DFT results

## Ca₄Sb₃ (No. 55)
r2SCAN + SOC results
hole-band spin splitting: 0.00 meV
valence-band spin-splitting constant: 0.00 eV Å
spin-orbit-induced spin splitting in the conduction band: 0.00 meV
spin-splitting parameter α of the conduction band: 0.00 eV Å

## MgIn₂F₄ (No. 15)
r2SCAN + SOC results
hole-band spin splitting: 0.00 meV
valence-band spin-splitting constant: 0.00 eV Å
spin-orbit-induced spin splitting in the conduction band: 0.00 meV
spin-splitting parameter α of the conduction band: 0.00 eV Å

## AuTeCl₇ (No. 2)
r2SCAN + SOC results
hole-band spin splitting: 0.00 meV
valence-band spin-splitting constant: 0.00 eV Å
spin-orbit-induced spin splitting in the conduction band: 0.00 meV
spin-splitting parameter α of the conduction band: 0.00 eV Å

## CsRbSiTeS₂ (No. 12)
r2SCAN + SOC results
hole-band spin splitting: 0.00 meV
valence-band spin-splitting constant: 0.00 eV Å
spin-orbit-induced spin splitting in the conduction band: 0.00 meV
spin-splitting parameter α of the conduction band: 0.00 eV Å

## As₂OS₂ (No. 2)
r2SCAN + SOC results
hole-band spin splitting: 0.00 meV
valence-band spin-splitting constant: 0.00 eV Å
spin-orbit-induced spin splitting in the conduction band: 0.00 meV
spin-splitting parameter α of the conduction band: 0.00 eV Å

## TlSrPO₄ (No. 11)
r2SCAN + SOC results
hole-band spin splitting: 0.00 meV
valence-band spin-splitting constant: 0.00 eV Å
spin-orbit-induced spin splitting in the conduction band: 0.00 meV
spin-splitting parameter α of the conduction band: 0.00 eV Å

## Rb₂GeF₄ (No. 63)
r2SCAN + SOC results
hole-band spin splitting: 0.00 meV
valence-band spin-splitting constant: 0.00 eV Å
spin-orbit-induced spin splitting in the conduction band: 0.00 meV
spin-splitting parameter α of the conduction band: 0.00 eV Å

## BeIn2Cl4 (I-42m)
r2SCAN + SOC results
hole-band spin splitting: 0.00 meV
spin-orbit-induced spin splitting in the conduction band: 0.00 meV